aqueous reaction H3PO4 + Sc(OH)2(OSc(OH)2(H2O))(H2O) → Sc(OH)2(OP(O)(OH)2)(H2O) + Sc(OH)3(H2O), undissociated solutes at 1 mol L⁻¹ in pure water, no explicit solvent molecules; ωB97M-V/SMD//B3LYP-D4 (remark: checked against only a few measurements); reaction Gibbs energy Δ$_{r}$G at 25 °C -23.2 kJ/mol; electronic energy change of the reaction -17.9 kJ/mol
Mg(SiH$_{3}$) + Cl⁻ channel of DEA to gaseous Mg(SiH$_{3}$)Cl; B2GP-PLYP-D3(BJ)//ωB97X-D3(BJ) (remark: not checked against measurements); 0 K thermochemical threshold energy 1.27 eV
one F atom replacing one O atom in amorphous In-Ga oxide (In:Ga atomic ratio 1:5), O site, originally CN = 3 with r(O–Ga) = 1.84, 1.90, 1.98 Å, E$_{C}$ − E$_{F}$ = 0, w.r.t. ½F$_{2}$ and ½O$_{2}$; DD-PBE0 (remark: a learned potential made the glass; not checked against measurements; one site in one model); formation energy at charge +1 0.32 eV; formation energy at charge -1 0.94 eV
one Y atom on free-standing monolayer 1H-MoS2 with O in place of one S of the upper face; rev-vdW-DF2 on r2SCAN+rVV10 geometries (remark: not checked against measurements); crossing barrier from the upper face to the lower face, with the landed adatom as initial state 4.92 eV; activation energy for passing through the sheet from below, starting from the landing site 3.69 eV
AlTi$_{2}$N in P6$_{3}$/mmc, vacancy-mediated Cu diffusion, on the Al sublattice, in a pair with one Al vacancy; DFT (r2SCAN); Bader charge on Cu in the most stable configuration -1.20 e; local magnetic moment on Cu in the most stable configuration 0.0 μ_B; relaxation volume in the lowest-energy state -1.0 Å^3; d$_{min}$(Cu-Ti) in the lowest-energy configuration 2.82 Å; d$_{min}$(Cu-Al) in the lowest-energy configuration 2.88 Å
bare non-crystalline InGaZnO$_{4}$, N atom (bonded to 2 C and Zr, and to In of the surface) of intact adsorbed Zr(NMe2)4, θ = 0.86 nm⁻²; HSE06 ΔSCF on r2SCAN+rVV10 geometries (remark: its lab check passed, but had no case like this; one small patch, and a learned potential made the glass; partly dissociated, with a bond stretched by over 18%); E$_{B}$(N 1s) (adsorbate-free surface E$_{vac}$ = 0, calibrated to one experimental line) 403.94 eV
gaseous RhH(PF3), name: hydrido(trifluorophosphine)rhodium; ωB97X-D3(BJ); energy of zero-point vibrations 0.483 eV; lowest vibrational frequency in the harmonic approximation 190 cm^-1; highest harmonic vibrational frequency 2235 cm^-1
α-cristobalite SiO2(101) with 4.9 single silanols per nm², Al atom (in C3H7AlO; bonded to O, and to 2 O of the surface) of the adsorbed product of the step O-AlMe(OiPr)* + H → O-Al(OiPr)* + CH4 (earlier: AlMe2(OiPr) monomer binds at O-H and loses Me as CH4), coverage 0.61 per nm²; r2SCAN ΔSCF on r2SCAN+rVV10 geometries (remark: its lab check passed, but had no case like this; its calibration, in a metal, may not carry over; the product may have lower forms); E$_{B}$(Al 2p3/2) (adsorbate-free surface E$_{vac}$ = 0, calibrated to one experimental line) 80.02 eV
Ti substituting for one Ru atom at a depth of 0.2 Å in Ru/Si-terminated RuSi(110) (CsCl structure); BEEF-vdW on rescaled rev-vdW-DF2 geometries (remark: the same calculation in rev-vdW-DF2 missed its lab check on pure metals); E$_{sub}$ (Ti replacing Ru, solid Ti and Ru as references) 0.03 eV; segregation energy relative to the equivalent site 4.2 Å below the surface (negative if this site is favored) -1.01 eV
amorphous Ga-Zn oxide (Ga:Zn = 2:1), Ga atom (bonded to 5 O at 1.83 to 2.17 Å), defect-free, quenched sample 2; DFT (r2SCAN) (remark: such values missed their lab check; a learned potential made the glass); ⁷¹Ga quadrupolar coupling constant C_Q -20.3 MHz; quadrupole asymmetry parameter η 0.26
monoclinic ZrO$_{2}$, Cr-on-Zr substitution (CrZr), spin-polarized, total moment 3 μB at charge state -1 and 4 μB at charge state -2; DFT (r2SCAN) (remark: one vibration describes it poorly; such values missed their lab check); HR factor, q = -1, starting at the q = -2 geometry 54; effective vibrational quantum ħΩ at charge -1 along the generalized coordinate Q between charge states -1 and -2 35 meV; effective vibrational quantum ħΩ at charge -2 along the generalized coordinate Q between charge states -1 and -2 21 meV
isolated Mo adatom on Rh(100); transition-state theory on PBEsol with r2SCAN+rVV10's prefactor (remark: the same calculation in r2SCAN+rVV10 missed its lab check on barriers; the prefactor is assumed, and may be tenfold off); per-path rate constant for adatom exchange with a surface atom at 25 °C 2.3e-05 s⁻¹; per-path rate constant for adatom exchange with a surface atom at 100 °C 0.065 s⁻¹; per-path rate constant for adatom exchange with a surface atom at 250 °C 560 s⁻¹; per-path rate constant for adatom exchange with a surface atom at 400 °C 86000 s⁻¹
aqueous [CrO2F(OH)], tetrahedral, singlet; B3LYP-D4/C-PCM with no outer waters; bond distance R(Cr–F) 1.740 Å; bond length R(Cr–O$_{oxo}$) 1.559 Å; r(Cr-OH) 1.725 Å
hydroxylated hexagonal La2O3(0001), with 10.0 OH per nm², reaction O-H* + O-Hf(C5H5)(NMe2)2* → (O)2Hf(C5H5)(NMe2)* + HNMe2 (later ligand exchange; following O-H* + HfCp(NMe2)3 → O-Hf(C5H5)(NMe2)2* + HNMe2; the grafted Hf is bonded to one O and one OH of the surface), 1.20 nm² cell; transition-state theory on ωB97M-V//r2SCAN+rVV10 (remark: r2SCAN+rVV10 missed its lab check on barriers; the products lie above the transition state); log10 k (k in s⁻¹) at 100 °C 9.1; log10 k (k in s⁻¹) at 200 °C 9.9; log10 k (k in s⁻¹) at 300 °C 10.4; log10 k (k in s⁻¹) at 400 °C 10.8
perovskite-structured SrTiO$_{3}$, film orientation: (001), biaxial strain: -1%, SG: I4cm; r2SCAN+rVV10 (remark: not checked against measurements); ECN of Ti 5.9; max. Ti displacement from ideal site 0.07 Å; max. O displacement from ideal site 0.18 Å
Al–I bond cleavage in Al(acac)I* giving Al(acac)* + I* on Al$_{3}$Sc(111) with Al/Sc termination, acac: acetylacetonate; rev-vdW-DF2 (remark: this method puts whole depositions too far uphill); reaction energy at infinite separation of the adsorbed species 0.14 eV
graphite(0001) surface, one impact of a neutral 36 eV Ar atom, arriving at 90° to the surface plane, directed at a point 0.1 Å from the center of the broadest gap among the uppermost atoms, line of approach 1.32 and 1.36 Å from two top carbon atoms, target at 0 K, depths beneath the host's outermost atom, negative toward the vacuum; r2SCAN molecular dynamics (remark: one trajectory, not a mean); depth of the projectile at t = 59.1 fs -1.27 Å; depth of the projectile at t = 76.5 fs -1.93 Å; depth of the projectile at t = 92.1 fs -2.58 Å; depth of the projectile at t = 107.7 fs -3.26 Å
gas-phase protolysis Ir(acac)(cod) + HCl → Ir(cod)Cl + Hacac, Hacac: acetylacetone (enol), acac: acetylacetonate, cod: 1,5-cyclooctadiene; ωB97M-V//ωB97X-D3(BJ); Eckart tunnelling factor κ at 100 °C for the highest TS 1; Eckart tunnelling factor κ at 200 °C for the highest TS 1; Eckart tunnelling factor κ at 300 °C for the highest TS 1; Eckart tunnelling factor κ at 400 °C for the highest TS 1
Ge in Fd-3m, Bi substituting for Ge at an extrinsic stacking fault (ESF) on (111), charge state 0, carrier included as in heavily doped material, relative to the bulk site; PBEsol on rescaled r2SCAN geometries (VASP) (remark: not checked against measurements); site energy at 1.2 Å from the fault center (cubic stacking) -0.001 eV; E$_{site}$ at d = 2.0 Å from the fault center (hexagonal layer) -0.058 eV; E$_{site}$ at d = 4.5 Å from the fault center (hexagonal layer) -0.067 eV
4H-SiC in P6$_{3}$mc, C interstitial complexed with a P-on-C substitution ($\mathrm{C_{i}}$–$\mathrm{P_{C}}$), 4H structure, charge state -1, defect point group C1; DFT (r2SCAN); C-C bond distance at the defect site 1.465 Å; total magnetic moment (spin contribution) 0 μ_B
rhombohedral TiBaO$_{3}$, Al interstitial ($\mathrm{Al_{i}}$); DD-RSH-CAM (remark: this charge state isn't settled); minimum Al–O interatomic distance in charge state +3 1.78 Å; minimum Al–O interatomic distance in charge state +2 1.78 Å
the reaction CH2N* → CH2* + N* on Si-terminated Mo3Si(110); harmonic transition-state theory on optB88-vdW//rev-vdW-DF2 (remark: the same calculation in rev-vdW-DF2 missed its lab check on barriers); log10 of the rate constant of the forward reaction in s⁻¹ at 200 °C -1.7; log10 of the rate constant of the forward reaction in s⁻¹ at 300 °C 0.9; log10 of the rate constant of the forward reaction in s⁻¹ at 400 °C 2.8; log10 k$_{b}$ (s⁻¹ per site, unit coverages) at 300 °C 3.1
gas-phase ion-pair formation e⁻ + ZrCpMe3 → ZrMe3⁺ + Cp⁻ + e⁻; B2GP-PLYP-D3(BJ)//ωB97X-D3(BJ) (remark: not checked against measurements); 0 K thermochemical threshold energy 9.08 eV
α-SnO in P4/nmm, F on O's site, charge +1, atom: Sn with 3 O at 2.14 to 2.23 Å and 1 F at 2.37 Å, 2.4 Å from the defect; r2SCAN ΔSCF (remark: such values missed their lab check, which had only other elements); Sn 3d XPS chemical shift relative to the defect-free host 0.39 eV; initial-state term of ΔE$_{B}$(Sn 3d) (defective minus perfect crystal) 0.39 eV; core-hole screening component of the tin 3d XPS chemical shift vs. the defect-free crystal 0.00 eV
the aqueous conversion of [VO2(H2PO4)(H2O)3] (octahedral, singlet, ligand bound by 1 phosphoryl O, protonated at phosphoryl O ×2) to [VO2(H2PO4)(H2O)2] (trigonal bipyramidal, singlet, ligand bound by 1 phosphoryl O, protonated at phosphoryl O ×2), balanced by liquid water; ligand, in any protonation state: phosphate; ωB97M-V/SMD//B3LYP-D4 with 12 explicit outer waters and a learned potential's vibrations (remark: not checked against measurements; unsure by about 10 kJ/mol); standard free energy change ΔG° at 25 °C 9.0 kJ/mol
Cl substituting for Al at the Al$_{3}$Sc(111)/Ti-terminated TiN(111) coincidence interface, 1 solute per 0.87 nm², 1:4 surface unit cell match, twist angle 0°, TiN strain -3.4% and -3.4%; DFT (r2SCAN) (remark: not checked against measurements; an idealized interface, with no sites tried inside the TiN; the conductor would break within itself first); E$_{seg}$^surf for solute left on TiN after separation (reference: substitutional site in bulk Al$_{3}$Sc, negative if bound) -4.07 eV
additional tungsten atom in the amorphous W$_{36}$Si$_{14}$N$_{50}$ matrix, largest-void insertion with ionic relaxation, mean of the per-site values; PBEsol on r2SCAN geometries (remark: not checked against measurements; a learned potential made the glass; the glass settled further at some sites); solution energy with respect to elemental bulk W 0.17 eV
a free-standing (001) film of 6 cation layers cut from monoclinic (P21/c) Hf0.5Zr0.5O2, Hf and Zr in alternate planes, with 2 NH3 taken up on each face per 27 Å² cell; PBEsol on r2SCAN+rVV10 geometries (remark: not checked against measurements); γ$_{surf}$ (mean of both faces, relative to the crystal and free NH3 at 0 K) 0.31 J/m^2; ΔE vs. bulk m-phase (P21/c) and free NH$_{3}$ at 0 K 85.2 meV per cation; ΔE$_{bulk}$ of the parent phase relative to the m-phase (P21/c) 0.1 meV per cation; energy of adsorption on the initially bare film, per NH$_{3}$ (negative when energetically favoured) -1.089 eV
initially clean (10-10) surface of GaN after 1.0 N per nm² have each been replaced by 3 Cl, in-plane supercell area: 0.99 nm2; r2SCAN+rVV10 (remark: from a provisional projection); pre-modification mean ICOHP of the back bonds to N that survive, at surface Ga that becomes bonded to 1 added Cl -5.96 eV; bond-averaged ICOHP for intact back bonds from surface Ga with 1 added Cl to neighboring N, after modification -5.68 eV
MoF$_{5}$ adsorbed on Si-terminated t-MoSi$_{2}$(112); rev-vdW-DF2; d$_{min}$(Mo_ads-Mo_surf) 2.86 Å; shortest interfacial Mo–Si bond, adsorbate Mo to surface Si 2.87 Å; shortest interfacial F–Si bond, adsorbate F to surface Si 1.73 Å; maximum Mo-F bond length within the adsorbate 2.29 Å
alpha-Al2O3 in R-3c, Hf on Al's site next to interstitial H, charge 0, C3 symmetry, atom: the defect's H, with 1 Hf, 1 Al and 3 O as neighbours; DFT (r2SCAN); ω$_{E}$ (stiffest axis, all other atoms clamped) 2335 cm^-1; single-atom vibrational frequency along the axis of intermediate stiffness with all other atoms frozen 1207 cm^-1; Einstein wavenumber along the softest principal axis (all other atoms fixed) 1204 cm^-1
wurtzite AlN with Ga on 16.7% of the cation sites and Y on 16.7% of the cation sites, stress-free, one quasi-random Al32Ga8Y8N48 cell, single domain; hybrid DFT (HSE06) (remark: the same calculation in r2SCAN+rVV10 missed its lab check); piezoelectric charge coefficient (d33) 8.8 pm/V; piezoelectric charge coefficient (d31) -3.7 pm/V; piezoelectric charge coefficient (d15) -4.1 pm/V; effective piezoelectric coefficient d33,f of a clamped film along c 5.83 pm/V